Calculated properties

Crystal; Space group; System; Theory; Result
silver bismuth tungstate; I4̄, tetragonal; neutral Oᵢ defect, cell size N_atoms = 24; HSE06 hybrid DFT; "calculated largest eigenvalue gap in the neighborhood of the Fermi level 2.762 eV; calculated highest occupied to lowest unoccupied eigenvalue gap 0.921 eV"
ScAlNb₂O₈; Cm, monoclinic; neutral V_O defect (site 3 of 8), 36-atom cell, μi = μi(pure element); GGA-PBEsol; ΔEf 6.23 eV
HfZrTi2Se8; C2/m; -; r2SCAN+rVV10; V/N 23.7 Å³ per atom
BaCaO₂; Pnma, orthorhombic; -; MACE-MPA-0 (machine-learned potential); V/N 18.3 Å³ per atom